Calculated properties

gaseous isoprene, name: 2-methyl-1,3-butadiene by G0W0@ωB97X-D3(BJ)//ωB97X-D3(BJ) → vertical ionization energy from occupied level 7 (counted from the HOMO, degenerate levels as one) 14.7 eV, vertical ionization energy from occupied level 8 (counted from the HOMO, degenerate levels as one) 15.7 eV, vertical ionization energy from occupied level 9 (counted from the HOMO, degenerate levels as one) 16.2 eV, vertical ionization energy from occupied level 10 (counted from the HOMO, degenerate levels as one) 17.7 eV, vertical ionization energy from occupied level 11 (counted from the HOMO, degenerate levels as one) 19.8 eV
Mo(110)-(2×1) with 0.5 ML of O in threefold hollow sites, surface Mo atom (bonded to 2 O and 10 Mo, and to O of the adsorbate; 1.1 Å below the adsorbate-free surface's top heavy atom) beside reacted dicobalt hexacarbonyl tert-butylacetylene (rearranged), coverage = 0.55/nm2 by RPBE ΔSCF on r2SCAN+rVV10 geometries (remark: its lab check passed, but had no case like this; other products may be lower) → binding energy of the Mo 3d5/2 photoemission line (zero at the Fermi level, calibrated using one measured line) 228.36 eV, XPS chemical shift of Mo 3d5/2 from the substrate component 0.46 eV
one Bi atom on free-standing monolayer 1H-WS2 with O in place of one S of the upper face, at the transition state for passing through by r2SCAN+rVV10 → distance of closest approach between Bi and W atoms 2.57 angstrom, deformation energy of the sheet 9.32 eV
the product complex of the gas-phase ligand exchange Ga(CH3)F2 + Al(CH3)3 → Ga(CH3)2F + Al(CH3)2F, singlet by ωB97X-D3(BJ) → entropy difference ΔS vs. free reactants (298 K, 1 bar) -184.8 J/(mol K), r(F–Al) for the extra bond linking the two reactants 1.81 angstrom, order of the additional fluorine-aluminum bond between the two reacting species from Mayer analysis 0.62, overall charge on the first reactant's atoms by Hirshfeld (stockholder) partitioning 0.01 e
ordered Hf0.5Zr0.5O2 in Pc, point defect S_O, polar orthorhombic phase, Hf and Zr in alternate (001) planes, charge +1, spin 1/2, on the O site with 2 Hf and 1 Zr at a mean 2.11 Å, about C1 symmetry, nucleus: Zr with 6 O at 2.03 to 2.35 Å and 1 S at 2.50 Å, 2.5 Å from the atom with the most spin by HSE06 hybrid DFT (remark: this charge is never the stable one; the isotropic part is numerically unsure by about 3 MHz; the isotropic part lacks core polarization) → isotropic ⁹¹Zr HFCC 7.53 MHz
initially bare NbN(100), after replacing 1.3 N per nm² by 3 Cl each, reaction N(surface) + 3 HCl(g) → 3 Cl(surface) + NH3(g), 0.78 nm² cell by RPBE//r2SCAN+rVV10 (remark: not checked against measurements) → average reaction energy from zero to this coverage -2.83 eV
clean CoSi2(111) surface with Si–Co–Si trilayer termination, surface Co atom (bonded to 7 Si, and to I of the adsorbate; 0.5 Å below the adsorbate-free surface's top heavy atom; one of 3 alike) beside reacted SiI4 (split into I2Si (on Co and Si) and 2 × I (on Co and Si)), coverage = 0.91/nm2 by r2SCAN ΔSCF on r2SCAN+rVV10 geometries (remark: its lab check passed, but had no case like this; other products may be lower) → XPS chemical shift of Co 2p3/2 from the substrate component -0.12 eV, Co 2p3/2 initial-state shift vs. the substrate line 0.00 eV, Co 2p3/2 core-level shift from the substrate line (final-state part only) -0.12 eV
InGaZnO4 in P2/m, Mg on Zn's site next to a vacancy of Zn, with its cations ordered, net spin 1 μB at charge -1 and 0 μB at charge -2 by r2SCAN meta-GGA (remark: one charge is never the lowest (negative U); such barriers missed their lab check, and real ones can be far lower) → height of the crossing point above the initial-state minimum in the configuration coordinate diagram, electron capture at q = -1 0.40 eV
GaN(10-10) fully covered with Ga–NH2 and N–H groups (one adsorbate per top-layer Ga or N), band of the Si-N stretch of NH bonded to Ga and Si (mixed with the skeletal bend at Si bonded to three C and N; one mode per cell) at the reacting site after the step N-H* + SiMe3(NMe2) → N-SiMe3* + HNMe2, cell area 1.0 nm² by r2SCAN+rVV10 (remark: not checked against measurements; the product may have lower forms) → absolute IR intensity A per cell (E-field perpendicular to the surface) 110 km/mol
Si2N2O (amorphous, surface groups per nm²: 1.7 NH2, 3.4 OH, 3.4 NH), etch step (*O)SiF3 + HF(g) + HF(g) → *OH + HF(g) + SiF4(g) (HF breaking the last Si-O back bond, with a second HF as the proton's relay; once the site has reacted with 2 HF; the site also has a dative bond to *NH2), at the Si initially bonded to F at 1.64, 1.64 and 1.67 Å, N at 1.75 Å and O at 1.77 Å, breaking its 1.77 Å bond, 1.18 nm² cell by HSE06-D3(BJ)//r2SCAN+rVV10 (remark: r2SCAN+rVV10 missed its lab check on barriers; a higher saddle may lie on the way; its edge-sharing tetrahedra may be unusually reactive; one patch of a glass that a learned potential made; one site of one small amorphous model; the reference surface relaxed to a lower form; the relay never takes the proton; the surface is metastable, as it has a lower form) → transition-state energy relative to the separated reactants 0.61 eV
gaseous TaI4, name: tantalum tetraiodide by G0W0@ωB97X-D3(BJ)//ωB97X-D3(BJ) (remark: not checked against measurements) → vertical ionization energy from occupied level 7 (counted from the HOMO, degenerate levels as one) 12.6 eV, vertical ionization energy from occupied level 8 (counted from the HOMO, degenerate levels as one) 21.0 eV, vertical ionization energy from occupied level 9 (counted from the HOMO, degenerate levels as one) 21.4 eV
amorphous In-Zn mixed oxide with a molar In-to-Zn ratio of 1:2, Zn atom (bonded to 4 O; 3.77 Å from the defect) at an O vacancy with two H 4.1 and 4.2 Å away (charge 0; as two H on metals; the missing O was bonded to 4 In; the metals nearest to the vacant site are In at 2.3 Å, In at 2.6 Å, In at 2.6 Å, In at 2.8 Å and Zn at 3.0 Å) by r2SCAN meta-GGA (remark: not checked against measurements; a learned potential made the glass; with the core hole its sign may differ) → initial-state Zn 1s core-level binding energy shift relative to the Zn average in the defect-free film -0.32 eV, initial-state Zn 1s core-level binding energy shift relative to the same atom in the defect-free structure -0.02 eV
a-In2O3:H_i, mean over samples, E_F = E_c, versus ½H2 by DD-PBE0 (remark: a learned potential made the glass; the activation energy is too high, to judge by measurements) → ΔE_f(min) + ΔE_m(long-range) for charge state +1 -0.09 eV
the transition state of the gas-phase ligand exchange SnCl2 + SiH2Cl2 → SnHCl + SiHCl3, singlet path by ωB97X-D3(BJ) → length of the developing silicon–chlorine bond 2.30 angstrom, Mayer's bond order for the nascent silicon-chlorine bond 0.69
reaction CN* → C* + N* on Al/Co-terminated CoAl(110) precovered with 3.3 I per nm², surface cell area 0.91 nm² by rev-vdW-DF2 (remark: not checked against measurements) → surface reaction energy ΔE, each adsorbate in its own cell 0.28 eV
monoclinic hafnium oxide, point defect Se_O, charge +3, spin 1/2, on the O site with 3 Hf at a mean 2.08 Å, about C1 symmetry, nucleus: O with 4 Hf at 2.11 to 2.27 Å, 2.89 Å from the atom with the most spin by HSE06 hybrid DFT (remark: this charge is never the stable one) → ¹⁷O HFC principal value A_ii (lowest in magnitude) -5.00 MHz, ¹⁷O HFC principal value A_ii (second largest in magnitude) -5.07 MHz, oxygen-17 hyperfine interaction tensor eigenvalue farthest from zero -14.2 MHz, A_iso^core(¹⁷O) 2.27 MHz